Formula, Space group, Case, Method, Result
magnesium iron oxide MgFeO₃, #148, -, SevenNet-l3i5 (machine-learned potential), atomic volume 10 Å3/atom
tantalum niobium carbide Ta₄Nb₃C₇, #166, -, PET-MAD-S 1.6 (machine-learned potential), heat of formation -0.7 eV/atom
α-Al₂O₃, -, -, DFT (PBEsol), E − E(Cmc21) -135.5 meV/atom
rubidium potassium chloride Rb₂K₃Cl₅, #12, (001) in-plane biaxial strain of -1%, DFT (PBEsol), calculated E_g 5.0 eV
W₃Ge₂Si₄, #42, -, DFT (PBE), density of states within about 0.2 eV of the Fermi energy 0.117 states/eV per atom
BaSrHfTaO6, F-43m, -, MACE-MPA-0 (machine-learned potential), heat of formation -3.2 eV/atom
Ge₂Y₂O₅, #164, -, rVV10, heat of formation -2.3 eV/atom
ruthenium niobium sulfide RuNbS₄, #187, -, rVV10, heat of formation -0.7 eV/atom